First-principles data

## hydroxylated m-ZrO₂(-111) at a bridging OH coverage of 4.5 nm⁻², C atom (in C6H16HfN2; bonded to 2 H, N and C; one of 2 alike) of the adsorbed product of the step O-H* + O-Hf(NEtMe)3* → (O)2Hf(NEtMe)2* + HNEtMe (earlier: Hf(NEtMe)4 binds at O-H and loses NEtMe as HNEtMe), coverage 0.75 per nm²
r2SCAN on r2SCAN+rVV10 geometries results
remark: the product may have lower forms
C Bader charge (ground state): 0.43 e
Bader atomic charge q(C) in the core-hole final state, hole charge counted: -0.74 e
adsorbate Bader electron gain in the core-hole state (overstates charge transfer): 0.15
max–min spread in initial-state C 1s chemical shifts among like atoms: 0.23 eV

## TiSi₂(001) (Strukturbericht C54, clean surface), C atom (in C2H6ClSi; bonded to 3 H and Si; one of 2 alike) of reacted SiMe2Cl2 (split into C2H6ClSi (on Si and Ti) and Cl (on Ti)), coverage 0.64 per nm²
r2SCAN on r2SCAN+rVV10 geometries results
remark: the thin slab distorts; the surface is metastable, as it has a lower form; other products may be lower
C Bader charge (ground state): -0.77 e
Bader atomic charge q(C) in the core-hole final state, hole charge counted: -1.43 e
adsorbate Bader electron gain in the core-hole state (overstates charge transfer): 0.57
max–min spread in initial-state C 1s chemical shifts among like atoms: 0.17 eV